At the DFT (PBEsol) level, antipolar orthorhombic (Pbca) HfO2 with Si on 6.25% of the cation sites (clamped to the polar phase's (001) plane at -2% biaxial strain, in its own lowest orientation, one quasi-random Hf30Si2O64 cell) (remark: not checked against measurements) shows a shortest edge of the pseudocubic cell of 4.888 Å, a middle edge of the pseudocubic cell of 5.081 Å and a longest edge of the pseudocubic cell of 5.159 Å.
At the rev-vdW-DF2//r²SCAN+rVV10 level, the reaction [C2H3O2]* + RuCp2 → C5H5* + [C2H3O2]Ru(C5H5) (RuCp2 = bis(cyclopentadienyl)ruthenium) at a full inhibitor layer of acetic acid (bound by AcOH + OH* → C2H3O2* + H2O; 3.4 per nm²), less one molecule per cell, on OH-terminated amorphous SiO2 (4.1 OH nm⁻²) (supercell area of 1.45 nm²) (remark: not checked against measurements; from a constrained structure, not a true saddle; one patch of a glass that a learned potential made; the slab has a lower form) shows a transition-state energy (relative to the separated reactants) of 2.31 eV and an activation barrier (from the adsorbed state) of 2.87 eV.
According to rev-vdW-DF2, HCOOH on Ir(111) has a zero-point energy change on adsorption of 0.01 eV, a net Bader charge on the adsorbate of 0.02 e, a work function change on adsorption (one adsorbate per 1.03 nm²) of -0.77 eV and a highest harmonic wavenumber of the adsorbate of 3016 cm-1.
According to PBEsol ΔSCF on r²SCAN+rVV10 geometries, a Cl atom (bonded to 2 Zn of the surface) of reacted Cl2 (split into Cl (on Zn) and Cl (on O and Zn)) on clean a-InGaZnO4 slab (adsorbate coverage of 0.86 per nm²) (remark: its lab check passed, but had no case like this; one small patch, and a learned potential made the glass; other products may be lower) has a core-level Cl 2p3/2 binding energy (from the vacuum level of the adsorbate-free surface, calibrated to one measured line) of 205.00 eV.
At the a collision-limit estimate on ωB97M(2)//PBE0-D3(BJ) level, the gas-phase reaction Pb(OtBu)4 → Pb(OtBu)3 + OtBu (remark: not checked against measurements) shows a log10 of an upper bound on the high-pressure rate constant in s⁻¹ (200 °C) of -3.5, a log10 of an upper bound on the high-pressure rate constant in s⁻¹ (300 °C) of 0.8 and a log10 of an upper bound on the high-pressure rate constant in s⁻¹ (400 °C) of 3.9.
At the HSE06 on r²SCAN+rVV10 geometries level, monolayer Bi2Se3 on a polar monolayer of α-In2Se3 (1×1 on 1×1 cells, the polar layer strained to fit, the polar layer's dipole away from Bi2Se3, which lies on its sixfold side) (remark: not checked against measurements) shows a valence band offset (Bi2Se3's edge minus the polar layer's) of 0.658 eV, a valence band edge of Bi2Se3 relative to the vacuum below the polar layer of -5.087 eV, a conduction band offset (Bi2Se3's edge minus the polar layer's) of 0.516 eV and a conduction band edge of Bi2Se3 relative to the vacuum below the polar layer of -3.688 eV.
According to r²SCAN+rVV10, the band of the bend of SiH bonded to three Si (10 modes per cell) at the reacting site before the step Si-H* + Hf(NEtMe)4 → Si-Hf(NEtMe)3* + HNEtMe on Si(111) with 100% of its topmost atoms present as Si–H (one H each) (simulation cell of 1.2 nm²) has a harmonic wavenumber of the band's lowest mode of 622 cm-1 and a harmonic wavenumber of the band's highest mode of 638 cm-1.
According to ωB97M-V//r²SCAN+rVV10, the reaction Ga* + 3 F* + Si(CH3)3(OCH3)(g) → Ga vacancy + GaF2(OCH3)(g) + SiF(CH3)3(g) at a top Ga atom (originally bonded to 3 F and 2 O) on fluorinated β-Ga2O3 (010) surface with an F coverage of 11.6 nm⁻² (cell area 1.37 nm²) (remark: r2SCAN+rVV10 missed its lab check on which materials etch; the surface is metastable, as it has a lower form) has an overall reaction energy per atom removed of 4.59 eV.
According to LAK on r²SCAN geometries, an O atom (bonded to 4 In; 2.81 Å from the defect) at an O vacancy (charge 0; the missing O was bonded to 3 In; nearest metals In at 1.7 Å, In at 2.1 Å, In at 2.3 Å, In at 3.3 Å and In at 4.0 Å) in am-In2O3 (remark: such values missed their lab check; a learned potential made the glass; the structure isn't a minimum in HSE06; it may ionize in a larger cell; the sign means little, as η is near 1) has a quadrupole coupling C_Q of ¹⁷O of -3.68 MHz.
According to LC-ωPBE-D3(BJ)/SMD//B3LYP-D4, the aqueous cleavage of the Si-O bond of Si(NH2)2(OH)-OSiH3 (a cluster model of silicon oxynitride) by HF (3 further explicit waters, etchant at 1 mol/L, associative path) (remark: this method missed its lab check; probably overstates the barrier, as another protonated group would leave first) has a Gibbs energy barrier at 25 °C (largest rise from the reactants or any minimum reached first) of 75.2 kJ/mol and a log10 of the Eyring rate per bond in s⁻¹ (25 °C, 1 mol/L of etchant) of -0.4.
At the CCSD(T)//ωB97X-D3(BJ) level, the gas-phase dissociation IrHCl3 → IrCl3 + H (remark: not checked against measurements) shows a bond dissociation energy at 0 K of 2.65 eV.
At the DD-PBE0 on HSE06 geometries level, As(C) in diamond (C) (charge 0, spin 1/2, about C3v symmetry, nucleus: C with 3 C at 1.52 Å and 1 As at 1.79 Å, 1.79 Å from the atom with the most spin) (remark: the cell is far too small for this state) shows an isotropic ¹³C hyperfine coupling a of 84.0 MHz, an axial ¹³C hyperfine coupling b (A∥ = a + 2b) of 2.02 MHz and a net spin on the atom (in its Voronoi cell) of 0.030 electrons.
At the transition-state theory on r²SCAN+rVV10 level, the reaction [C5H4N]* + MoO2Cl2 → Cl* + [C5H4N]MoO2Cl* at a full inhibitor layer of pyridine (bound by pyridine → C5H4N* + ½ H2; 4.7 per nm²), less one molecule per cell, on bare W(110) (1.48 nm² cell, gas at 10 Pa) (remark: not checked against measurements; from a constrained structure, not a true saddle; the product can fall back, so it assumes a further step that takes 1 s; with estimated vibrations) shows a log10 of the net rate per site in s⁻¹, ignoring competing reactions (250 °C) of -0.3, a log10 of the net rate per site in s⁻¹, ignoring competing reactions (400 °C) of -0.3 and a log10 of the net rate per site in s⁻¹, ignoring competing reactions (550 °C) of -0.2.
According to a collision-limit estimate on ωB97M-V//PBE0-D3(BJ), the gas-phase reaction Zr(OMe)3(OEt) → Zr(OMe)2(OEt) + OMe (remark: not checked against measurements) has a log10 of an upper bound on the high-pressure rate constant in s⁻¹ (200 °C) of -31.6, a log10 of an upper bound on the high-pressure rate constant in s⁻¹ (300 °C) of -22.5 and a log10 of an upper bound on the high-pressure rate constant in s⁻¹ (400 °C) of -16.1.
At the DFT (PBEsol) level, InP [F-43m] (pure shear stress on the (001) plane in the [110] direction) shows a true shear stress (at 21% shear strain) of 7.70 GPa, a true shear stress (at 24.5% shear strain) of 8.39 GPa, a true shear stress (at 28% shear strain) of 8.89 GPa, a true shear stress (at 30.2% shear strain) of 8.96 GPa, a true shear stress (at 31.5% shear strain) of 8.95 GPa and a true shear stress (at 33.2% shear strain) of 8.78 GPa.
According to PBEsol ΔSCF on r²SCAN+rVV10 geometries, a C atom (bonded to 3 C and Ru; one of 2 alike) of intact adsorbed Ru(EtCp)2 on clean (110) surface of molybdenum (adsorbate coverage of 0.89 per nm²) (remark: not checked against measurements; partly dissociated, with a bond stretched by over 18%) has a core-level C 1s binding-energy shift (relative to C bonded to 3 C and Ru in gaseous Ru(EtCp)2, after adding the adsorbate-free surface's work function) of -0.81 eV.
At the DFT (r2SCAN) level, an interstitial O2 molecule in a-InGaO with In:Ga = 1:2 (charge -1, as a superoxide ion, with O bonded to Ga at 2.27 Å, and O bonded to Ga at 2.08 Å) (remark: a learned potential made the glass) shows a O-O bond length of 1.323 Å, a highest harmonic wavenumber of the defect's atoms, with the host held of 1170 cm-1 and a mean Bader charge of that O of -0.41 e.
According to PBE0-D3(BJ)//ωB97X-D3(BJ), dissociative electron ionisation of isolated Mo(PF3)3 (products: Mo(PF3)2, PF3⁺, 2 e⁻) (remark: not checked against measurements; a ground state's spin is unsure) has a thermochemical threshold energy at 0 K of 13.90 eV.
At the rev-vdW-DF2 level, the bond scission of adsorbed Mo(PF3)5 that gives Mo(PF3)4* and PF3* on the Si-terminated (110) surface of Mo3Si shows a Mo-F distance in the transition state (breaking bond) of 2.74 Å, a magnitude of the transition state's imaginary frequency (rigid slab) of 28 cm-1, a net Bader charge on the adsorbate in the transition state of -0.58 e and a zero-point correction to the forward barrier of 0.00 eV.
According to binary-encounter-Bethe (BEB) theory on Hartree-Fock orbitals with an ωB97M-V threshold, gaseous SnH3I (name: trihydridoiodotin) (remark: not checked against measurements) has a peak total electron-impact ionization cross section of 10.9 Å² and an electron energy at the peak of the ionization cross section of 53 eV.
At the rev-vdW-DF2 level, the reaction Ru(tmm)(CO)* → Ru(tmm)* + CO* on Ru(10-11) (tmm: trimethylenemethane) (remark: this method puts whole depositions too far uphill) shows a reaction energy (each species adsorbed separately) of -0.11 eV.
At the rev-vdW-DF2 level, BCl on Rh(111) (remark: this method missed its lab check) shows a formation energy (against BH3(g), HCl(g) and H2(g)) of -2.86 eV.
According to harmonic transition-state theory on optB88-vdW//rev-vdW-DF2, the reaction cyclo[CCH2CHCHCHCHCHCH]* → CH2CCHCHCHCHCHCH* on Al-terminated θ-CuAl2(001) (remark: the same calculation in rev-vdW-DF2 missed its lab check on barriers) has a log10 of the forward rate constant in s⁻¹ (200 °C) of 0.3, a log10 of the forward rate constant in s⁻¹ (300 °C) of 2.6, a log10 of the forward rate constant in s⁻¹ (400 °C) of 4.2 and a log10 of the backward rate constant in s⁻¹ (300 °C) of -4.6.
At the B3LYP-D4/C-PCM with no outer waters level, the neutral complex [Ge(C6H4O2)(OH)2(H2O)] in water (trigonal bipyramidal, singlet, ligand bound by 2 phenolic O; ligand, in any protonation state: catecholate) shows a O-H bond length of the most positive H of 0.974 Å, a zero-point energy of 369.3 kJ/mol and a coordination number of Ge of 5.
According to DFT (r2SCAN), C(O) in MgO (q = -2) (remark: such values missed their lab check) has an initial-state O 1s binding-energy shift from the perfect crystal (mean over 9 atoms 3.1 Å from the defect's centre) of -1.07 eV.
At the scalar-relativistic r²SCAN level, a two-atom system of uncharged Cr and Os in free space (for the lowest-energy unrestricted determinant found) (remark: spin-contaminated, so the true ground state's may differ) shows a net number of unpaired spins (1.8 Å apart) of 2 and a net number of unpaired spins (2 Å apart) of 2.
At the PBEsol + Boltzmann transport level, Re3N [P-6m2] (remark: the same calculation in r2SCAN missed its lab check) shows an electron mean free path at 295 K, as ρλ over the phonon-limited resistivity (along a) of 6.58 nm, an electron mean free path at 295 K, as ρλ over the phonon-limited resistivity (along c) of 6.34 nm, a current-weighted electron mean free path at 295 K (along a) of 7.16 nm and a current-weighted electron mean free path at 295 K (along c) of 6.61 nm.
At the DFT (r2SCAN) level, Hf0.5Zr0.5O2:Mg (Pca2₁, 3.12% cation-site substitution, 1.56% of O sites vacant for charge balance) ((001) film, -1% biaxial strain, Zr16Hf15MgO63 SQS cell, single domain, axis 1 = long axis, axis 3 ∥ P (fluorite reference)) (remark: not checked against measurements) shows an elastic constant C44 of 87 GPa, an elastic constant C55 of 86 GPa and an elastic constant C66 of 127 GPa.
According to DFT (r2SCAN), an ordered alloy formed by replacing 1 out of every 8 Al atoms with Sc in AlN [P6_3mc] (wurtzite-type, uncharged Al7ScN8 cell in space group P3m1, under pure shear stress along [-12-10] on (10-10), remaining stresses relaxed) has a true shear stress (at 1.4% shear strain) of 1.53 GPa, a true shear stress (at 3.5% shear strain) of 3.79 GPa, a true shear stress (at 7% shear strain) of 7.24 GPa, a true shear stress (at 10.5% shear strain) of 10.1 GPa, a true shear stress (at 14% shear strain) of 12.2 GPa and a true shear stress (at 17.5% shear strain) of 13.5 GPa.
At the CCSD(T)//ωB97X-D3(BJ) level, the gas-phase dissociative electron attachment e⁻ + SiMe(OH) → SiMe + OH⁻ (remark: not checked against measurements) shows a thermochemical threshold energy at 0 K of 3.47 eV.
According to hybrid DFT (HSE06), F(i)–F(O) in monoclinic HfO2 [P2_1/c] (charge +1, spin 1/2, on the O site with 3 Hf at a mean 2.08 Å, about C1 symmetry, nucleus: F with 3 Hf at 2.15 to 2.43 Å and 1 F at 2.29 Å, part of the defect, 3.69 Å from the atom with the most spin) (remark: a lower, rearranged state exists; in a test radical the isotropic part was over 25% off the all-electron value) has a principal ¹⁹F hyperfine value (smallest in size) of -1.77 MHz, a principal ¹⁹F hyperfine value (middle in size) of 2.10 MHz, a principal ¹⁹F hyperfine value (largest in size) of -3.66 MHz and a core-polarization part of the isotropic ¹⁹F hyperfine coupling of -0.70 MHz.
At the harmonic transition-state theory on RPBE//rev-vdW-DF2 level, the reaction AlH(Cp)* → AlH* + (Cp)* on Al-terminated Al3Ta(110) (remark: the saddle has no imaginary mode on a rigid slab) shows a log10 of the forward rate constant in s⁻¹ (200 °C) of 5.5, a log10 of the forward rate constant in s⁻¹ (300 °C) of 6.8, a log10 of the forward rate constant in s⁻¹ (400 °C) of 7.7 and a log10 of the backward rate constant in s⁻¹ (300 °C, per site at unit coverages) of 10.9.